{"formula": "non-crystalline In–Ga–Zn oxide with [In]:[Ga]:[Zn] = 3:1:2", "case": "O atom (neighbours Zn at 1.92 Å (which has 4 O), Ga at 2.06 Å (5 O), In at 2.11 Å (6 O), In at 2.12 Å (6 O)), defect-free, melt-quenched sample 7, broadened by 1 eV, energy scale aligned to the experimental peak of ZnO", "xc": "r²SCAN with a full core hole", "remark": "not checked against measurements; a learned potential made the glass", "O K-edge XANES peak height (absolute cross section, peak 1 of 3) [Mb]": 1.02, "O K-edge XAS intensity at the top of peak 2 of 3 (as a cross section) [Mb]": 0.98, "O K-edge absorption cross section at the 3rd of 3 peaks [Mb]": 0.35}
{"formula": "the gas-phase dissociation RuH(hfac)(CO)2⁻ → RuH(CO)2⁻ + hfac", "case": "hfac: hexafluoroacetylacetonato", "xc": "ωB97M-V//ωB97X-D3(BJ)", "remark": "not checked against measurements", "0 K dissociation energy [eV]": 4.98}
{"formula": "cyclo[C(CC)CHCHCHCH] on Mo(110) with O precoverage 10.7 atoms nm⁻²", "case": "surface cell area 1.12 nm²", "xc": "optB88-vdW//rev-vdW-DF2", "remark": "the same calculation in rev-vdW-DF2 missed its lab check on clean surfaces; the layer rearranges into a higher form than its reference, and a lower one may exist; the layer has a lower arrangement that the search missed", "formation energy (reference species: CH4(g), H2(g)) [eV]": 8.37, "coverage-induced change in adsorption energy from the clean surface (positive if weaker) [eV]": 2.43}
{"formula": "amorphous In-Ga-Zn oxide (In:Ga:Zn = 2:3:1)", "case": "Ga atom (bonded to 4 O; 2.44 Å from the defect) at interstitial H (charge +1; as a hydroxyl; nearest metals Ga at 2.4 Å, Ga at 2.5 Å, Ga at 2.6 Å, In at 2.8 Å and Zn at 2.8 Å)", "xc": "LAK on r²SCAN geometries", "remark": "such values missed their lab check; a learned potential made the glass", "⁷¹Ga C_Q [MHz]": 22.0}
{"formula": "ruthenium aluminide", "sg": "Pm-3m", "case": "kink in the [1-11]-oriented step on the (110) surface, unreconstructed (6 5 -2) vicinal slab, 8.6 Å between kinks, 8.0 Å terraces, kink with a deficit of 0.5 Al atoms relative to the crystal and its terraces, 11-fold coordinated Al (neighbours within 3.09 Å)", "xc": "DFT (PBEsol)", "atomic shift from the bulk-truncated position perpendicular to the vicinal plane (positive toward the vacuum) [Å]": 0.00, "average bond length change relative to bulk [%]": -0.2}
{"formula": "V_O near the orthorhombic Hf0.5Zr0.5O2(100)/amorphous Al2O3 interface", "case": "interface 1, depth 1.3 Å into a-Al2O3, 3 aluminum neighbors", "xc": "HISS", "remark": "one site in one model; includes a wider rearrangement of the stack; not converged with the cell's size; a lower structure may be missing; the same calculation in HSE06 missed its lab check", "U_eff (q = +1) [eV]": -1.17}
{"formula": "gas-phase reaction PtF6 + HI → PtF5I + HF", "xc": "ωB97X-D3(BJ)", "ΔSr(T = 298 K, P = 1 bar) [J/(mol K)]": 18.7, "ZPE correction to ΔH_rxn [kJ mol⁻¹]": 3.7}
{"formula": "the transition state of the gas-phase protolysis Sn(CH3)(NH2)3 + NH3 → Sn(NH2)4 + CH4", "case": "singlet path", "xc": "ωB97X-D3(BJ)", "length of the Sn-C bond being cleaved [Å]": 2.58, "MBO(Sn–C) for the breaking bond": 0.51, "length of the H-N bond being cleaved [Å]": 1.23, "MBO(H–N) for the breaking bond": 0.49, "forming Sn–N bond length [Å]": 2.15, "MBO of the forming Sn–N bond": 0.56}
{"formula": "diffusion of the Si vacancy along the coincidence interface of tetragonal WSi2(110) with Si-terminated 3C-SiC(111)", "case": "matched at 4:9 surface cells, rotated by 0.2°, SiC strained by -1.7% and -2.5%", "xc": "DFT (PBEsol)", "remark": "the same calculation in r2SCAN missed its lab check; an idealized interface", "migration barrier in the easiest direction minus the bulk's, plus the segregation energy [eV]": 0.21}
{"formula": "H-transfer step AlH3(N(CH3)3)* → AlH2(N(CH3)3)* + H* on Ir(111) carrying 6.8 preadsorbed Cl per nm²", "case": "surface cell area 1.03 nm²", "xc": "harmonic transition-state theory on rev-vdW-DF2", "remark": "this method missed its lab check on clean surfaces' barriers; the saddle has no imaginary mode on a rigid slab; may be too fast, as any rise to the separated fragments isn't counted", "log10 of the unblocked reaction probability per gas-surface encounter at 300 °C (no blocking by the layer)": 0.0}
{"formula": "Ga on Si's site near the interface of SiO2 on the polar faces of Al0.25Ga0.75N", "case": "6.0 Å into the amorphous SiO2 from interface 1, the metal face, (0001), of Al0.25Ga0.75N against SiO2, at a site bonded to 4 O", "xc": "HSE06 hybrid DFT", "remark": "one site in one model", "net spin magnetic moment in charge state 0 [Bohr magnetons]": 1, "distance from the Ga atom to its nearest bonded neighbor, O, in the 0 charge state [Å]": 1.763, "partial charge of the gallium atom from intrinsic atomic orbitals, charge state 0 [e]": 1.26, "maximum Hirshfeld spin moment on a single atom (O), charge state 0 [Bohr magnetons]": 0.66}
{"formula": "low-density a-InGaZnO4 (ρ = 4.75 g/cm³)", "case": "O atom (bonded to 1 In, 1 Ga and 1 Zn; 3.84 Å from the defect) at an O vacancy holding one H (charge -1; as H on metal; the missing O was bonded to 2 In, 1 Ga and 1 Zn; nearest metals In at 1.7 Å, Ga at 2.0 Å, In at 2.4 Å, Zn at 2.7 Å and Zn at 3.4 Å)", "xc": "LAK on r²SCAN geometries", "remark": "such values missed their lab check; a learned potential made the glass; it may ionize in a larger cell; metals trap two of the electrons, and in HSE06 such forms are almost never as stable as charge +1", "C_Q(¹⁷O) [MHz]": 4.42}